{"formula": "Cu2ZrTe3", "sg": "C2/m, no. 12", "xc": "r²SCAN, with a core hole", "mean Te 3d5/2 binding energy with a core hole [eV]": 572.83, "range of the Te 3d5/2 binding energies over the sites [eV]": 0.47}
{"formula": "CuNbTe2", "sg": "P63mc", "case": "element: Te", "xc": "r²SCAN, with a core hole", "mean Te 3d5/2 binding energy with a core hole [eV]": 573.62, "range of the Te 3d5/2 binding energies over the sites [eV]": 0.35}